Crystal, Symmetry, System, Functional, Mean atomic volume [Å³ per atom]
ordered Na0.5Li0.5ScS2, "P3m1, trigonal", -, PBEsol, 19
RuIr2AgCu4, "R-3m, rhombohedral", -, r2SCAN, 13
Hf2Zr6ON, "P4/mmm, tetragonal", "P4/mmm chemical order, 33% hetero-pairs", r2SCAN, 19
Ti2Ta5, "I4/mmm, tetragonal", -, PBEsol, 17
Sc2MnVO6, "R3, rhombohedral", -, r2SCAN, 11
ordered Hf0.5Ti0.5VSi2, "Pmmm, orthorhombic", -, PBEsol, 14
MnFe3B4, "Pmm2, orthorhombic", -, MACE-MPA-0 (machine-learned potential), 8
Zr2Ag2Ga3Sn, "Fmmm, orthorhombic", -, PBEsol, 18
Ca4GeTe2S3, "C2, monoclinic", -2.4% [100] uniaxial strain, HSE06, 26
Ta6V2Pd, Immm, +1% uniaxial strain along [010], PBEsol, 16
Ti7W6, "R-3m, rhombohedral", -, PBEsol, 17
Sn4SiCGe4, "P1, triclinic", (001) in-plane biaxial strain of +0.5%, GFN1-xTB (tight binding), 23